First-principles data

Crystal, Space group, Case, Method, Remark, Specific surface energy [J m-2]
monoclinic MgO3Si (001), C2/m, d_slab = 22.2 Å, PBE+D3(BJ), doubtful: it includes the strain energy of another functional's geometry, 1.9
wulfenite (MoO4Pb), I41/a, "(001)-oriented surface, d_slab = 9.0 Å", DFT (PBE), doubtful: it includes the strain energy of another functional's geometry, 0.2